Calculations on BiZnInS4 (Imma) with r²SCAN shifted to the HSE06 gap yield a refractive index along the a axis at 589 nm of 3.08, an index of refraction for b-polarized light (589 nm) of 3.12 and an index of refraction along c at a wavelength of 589 nm of 3.10.
With r2SCAN, we obtain for AgCu2TaS4 (P-42m, No. 111) an electron density-of-states effective mass of 1.2 m_0, a conduction band effective density of states N_c at room temperature of 3.5e+19 per cm³, an energy separation to the next conduction band of 0.59 eV, a m_h of 0.98 m_0, an effective hole mass for density of states calculations of 1.8 m_0 and a valence band effective density of states N_v at room temperature of 6.1e+19 per cm³.